{"compound": "CrFeH", "space_group": "Pmma", "system": "+1.5% (100) biaxial strain", "method": "GAM", "DOS within ~0.2 eV of EF [states/eV per atom]": 0.855, "strain-induced change in total energy [meV per atom]": 5.177, "average of the two in-plane principal stresses (tension taken as positive) [GPa]": 8.063}
{"compound": "MnIr2Al3", "space_group": "P4/mmm", "system": "-3.6% (110) biaxial strain", "method": "PBEsol+SOC", "DOS within ~0.2 eV of EF [states/eV per atom]": 0.420, "largest on-site spin moment [Bohr magnetons]": 1.417, "maximum absolute local orbital moment [Bohr magnetons]": 0.014}
{"compound": "LaCoZn", "space_group": "P-62m", "system": "with the lattice vectors of LaIrZn", "method": "optB88-vdW", "DOS within ~0.2 eV of EF [states/eV per atom]": 0.764}
{"compound": "Mg2TiHg", "space_group": "P4/mmm", "method": "PBEsol+SOC", "DOS within ~0.2 eV of EF [states/eV per atom]": 0.902, "Fermi velocity averaged over the Fermi surface [10⁵ m/s]": 3.125}
{"compound": "Pd3Si4", "space_group": "R-3m", "system": "+1.2% (0001) biaxial strain", "method": "HLE17", "DOS within ~0.2 eV of EF [states/eV per atom]": 0.365}
{"compound": "AgRhSi2", "space_group": "P21/m", "method": "DFT (LDA)", "DOS within ~0.2 eV of EF [states/eV per atom]": 0.275}
{"compound": "TaNbRuCo3", "space_group": "R3m", "method": "DFT (PBEsol)", "DOS within ~0.2 eV of EF [states/eV per atom]": 1.468, "spin polarization near the Fermi level [%]": -0.76, "largest on-site spin moment [Bohr magnetons]": 0.074}
{"compound": "Co4ZnSi3", "space_group": "R3", "system": "-1.6% (0001) biaxial strain", "method": "DFT (r2SCAN)", "DOS within ~0.2 eV of EF [states/eV per atom]": 0.233, "spin polarization near the Fermi level [%]": -22.87, "largest on-site spin moment [Bohr magnetons]": 0.667, "average of the two in-plane principal stresses (tension taken as positive) [GPa]": -7.274}
{"compound": "NbAu2", "space_group": "P6/mmm", "method": "OFR2", "DOS within ~0.2 eV of EF [states/eV per atom]": 0.320, "Fermi velocity averaged over the Fermi surface [10⁵ m/s]": 6.008}
{"compound": "ZnNi5", "space_group": "Cmmm", "system": "+3% axial strain along [100] at fixed cross-section", "method": "DFT (PBEsol)", "DOS within ~0.2 eV of EF [states/eV per atom]": 1.285, "spin polarization near the Fermi level [%]": -61.80, "largest on-site spin moment [Bohr magnetons]": 0.451, "strain-induced change in total energy [meV per atom]": 8.228, "applied uniaxial stress (σ > 0 for tension) [GPa]": 7.820}
{"compound": "RhAl2Cu2", "space_group": "P4/m", "method": "DFT (PBEsol)", "DOS within ~0.2 eV of EF [states/eV per atom]": 0.401}
{"compound": "NaLaPb2O6", "space_group": "P4/mmm", "method": "PBEsol+D3(BJ)", "DOS within ~0.2 eV of EF [states/eV per atom]": 0.206}
{"compound": "WMo2ReS8", "system": "ultrathin sheet, ε = +2% along the shortest lattice translation, zero transverse strain", "method": "DFT (PBEsol)", "DOS within ~0.2 eV of EF [states/eV per atom]": 0.479, "strain-induced change in total energy [meV per atom]": 0.903, "in-plane uniaxial stress (+ tensile, − compressive) [N/m]": 0.909}
{"compound": "Hf2WAl2Ga", "space_group": "C2/m", "system": "shear strain of +6.75% between the [001] and [010] directions", "method": "DFT (r2SCAN)", "DOS within ~0.2 eV of EF [states/eV per atom]": 0.564, "strain-induced change in total energy [meV per atom]": 22.62, "shear stress component [GPa]": 6.168}
{"compound": "Ca5PdAu4", "space_group": "P4/mmm", "method": "DFT (PBEsol)", "remark": "doubtful: the k-mesh, or the interpolation on it, may be too coarse", "DOS within ~0.2 eV of EF [states/eV per atom]": 0.533}
{"compound": "ZrNiSi3", "space_group": "Cmmm", "system": "at 3 GPa", "method": "MS0", "DOS within ~0.2 eV of EF [states/eV per atom]": 0.204}
{"compound": "CoNi4", "space_group": "R-3m", "system": "-1.2% [0001] uniaxial strain", "method": "PBEsol+SOC", "DOS within ~0.2 eV of EF [states/eV per atom]": 1.352, "largest on-site spin moment [Bohr magnetons]": 1.650, "maximum absolute local orbital moment [Bohr magnetons]": 0.070}
{"compound": "In4NAs3", "space_group": "P3m1", "system": "+1% [0001] uniaxial strain", "method": "DFT (PBEsol)", "DOS within ~0.2 eV of EF [states/eV per atom]": 0.111, "strain-induced change in total energy [meV per atom]": 0.801, "applied uniaxial stress (σ > 0 for tension) [GPa]": 0.945}
{"compound": "Ru2CoNiAl4", "space_group": "P4mm", "method": "TM", "DOS within ~0.2 eV of EF [states/eV per atom]": 0.527}
{"compound": "PbGa2", "space_group": "I4/mmm", "method": "WC", "DOS within ~0.2 eV of EF [states/eV per atom]": 0.469}
{"compound": "Sc2AgZn", "space_group": "Cmcm", "method": "DFT (PBEsol)", "DOS within ~0.2 eV of EF [states/eV per atom]": 0.855}
{"compound": "V3Al2C2N3", "space_group": "R3m", "system": "-3% (10-10) biaxial strain", "method": "AM05", "DOS within ~0.2 eV of EF [states/eV per atom]": 0.364}
{"compound": "LuAlSi2", "space_group": "P-3m1", "method": "r²SCAN-L", "DOS within ~0.2 eV of EF [states/eV per atom]": 0.246}
{"compound": "Mn5AlSi4", "space_group": "P4/mmm", "method": "DFT (PBEsol)", "remark": "doubtful: it relaxed to a cell whose proportions differ from the given one's by over 8%", "DOS within ~0.2 eV of EF [states/eV per atom]": 0.962, "spin polarization near the Fermi level [%]": -32.14, "largest on-site spin moment [Bohr magnetons]": 1.424}